Simulation summary

YSc2Al2N5 in R-3m was studied in RPBE, where its electron effective mass m* equals 0.31 m_e.

Ce2SnO6 in P-3m1, No. 164 was studied in PBEsol (remark: doubtful), where its electron effective mass m* equals 2.33 m_e.

Sc3InGa2N6 in Cm, No. 8 ((001)-plane biaxial strain: -1.5%) was studied in PBEsol, where its electron effective mass m* equals 0.44 m_e.

Within PBEsol, ordered CsGeBr1.5I1.5 in Cm, No. 8 is found to have an electron effective mass m* of 0.11 m_e.

MgZnO2 in R-3m (-2% biaxial strain in the (0001) plane) was studied in PBE, where its electron effective mass m* equals 0.28 m_e.

ordered Ge1.5Si1.5N4 in Imm2, No. 44 was studied in LDA, where its electron effective mass m* equals 0.36 m_e.

Within mBJ, InGaAlSb3 in P3m1, No. 156 is found to have an electron effective mass m* of 0.06 m_e.

CaCdPF in P4/nmm, No. 129 was studied in r²SCAN, where its electron effective mass m* equals 0.26 m_e.

Within revPBE, a sheet of NiI2 (remark: doubtful) is found to have an electron effective mass m* of 0.98 m_e.

Within PBEsol, wolframite-type nickel tungsten oxide (+1.5% strain applied along the [001] axis) is found to have an electron effective mass m* of 0.82 m_e.

LaAgTi2O6 in P4/mmm, No. 123 was studied in r²SCAN (remark: doubtful), where its electron effective mass m* equals 0.69 m_e.

Within PBE, octalithium stannate in R-3, No. 148 is found to have an electron effective mass m* of 0.61 m_e.

Within revTPSS, gamma-phosphorus(V) nitride in Imm2, No. 44 ((001)-plane biaxial strain: +1.2%) is found to have an electron effective mass m* of 0.76 m_e.

pre-perovskite lead(II) titanate ([110] axis strained by +2%, remaining dimensions unchanged) was studied in optB88-vdW, where its electron effective mass m* equals 1.08 m_e.

Within RPBE+D3, ordered Ge0.5Si0.5O2 in P2_1, No. 4 ([001] axis strained by +1.6%, remaining dimensions unchanged) is found to have an electron effective mass m* of 0.64 m_e.

Within revPBE, h-boron nitride (-2.4% strain applied along the [11-20] axis) is found to have an electron effective mass m* of 0.52 m_e.

NaBr2F in P4/mmm, No. 123 was studied in WC, where its electron effective mass m* equals 0.33 m_e.

Cd3HgZn2S6 in Cm, No. 8 ([100] axis strained by +2.4%, remaining dimensions unchanged) was studied in r²SCAN, where its electron effective mass m* equals 0.14 m_e.

Within r²SCAN, MgLa2TiO6 in P4/mmm, No. 123 (remark: doubtful) is found to have an electron effective mass m* of 0.67 m_e.

Within PBE, SnGe2N4 in Imma (+1.5% biaxial strain in the (001) plane) (remark: doubtful: the gap is so narrow that the bands may be inverted) is found to have an electron effective mass m* of 0.12 m_e.

Cu2CdSiSe4 in I-4, No. 82 ((001)-plane biaxial strain: +2.4%) was studied in RPBE, where its electron effective mass m* equals 0.10 m_e.

Within PBE, AlTaO4 in Pbcn (-3% biaxial strain in the (100) plane) is found to have an electron effective mass m* of 0.92 m_e.

aluminium nitride in P6_3/mmc, No. 194 was studied in LDA, where its electron effective mass m* equals 0.30 m_e.

ordered GeSe0.5Te0.5 in Pmn2_1, No. 31 (under +1.12% shear between [001] and [010]) was studied in r²SCAN+rVV10, where its electron effective mass m* equals 0.36 m_e.

alpha-quartz germanium(IV) oxide in P3_221, No. 154 was studied in r²SCAN, where its electron effective mass m* equals 0.42 m_e.

Within AM05, Sc2Si3N4O3 in P-421m is found to have an electron effective mass m* of 1.12 m_e.

Li3NbS4 in P-43m, No. 215 (+2.25% (001) biaxial strain, out-of-plane dimension fixed) was studied in optB88-vdW (remark: doubtful), where its electron effective mass m* equals 1.95 m_e.

zinc-blende GaN in F-43m (+1% biaxial strain in the (110) plane) was studied in LDA, where its electron effective mass m* equals 0.16 m_e. When unstrained GaN (zincblende, F-43m) is measured, the electron mass is 0.15 m_e.

ordered W0.75Mo0.25Se2 in P-6m2, No. 187 (+1% (0001) biaxial strain, out-of-plane dimension fixed) was studied in PBE+D3(BJ), where its electron effective mass m* equals 0.53 m_e.

cobalt rhodium oxide in Fd-3m, No. 227 ((001)-plane biaxial strain: +2%) was studied in PBEsol+U, where its electron effective mass m* equals 0.47 m_e.

PbHgTe2 in P3m1, No. 156 was studied in PBE, where its electron effective mass m* equals 0.10 m_e.

MgVAsO6 in Cm, No. 8 ([001] axis strained by +1.5%, remaining dimensions unchanged) was studied in r²SCAN (remark: doubtful), where its electron effective mass m* equals 2.90 m_e.